With optB88-vdW, we obtain for TaRuFeTl (F-43m) a lowest zone-center optical phonon frequency (negative if imaginary) of 122.2 cm^-1.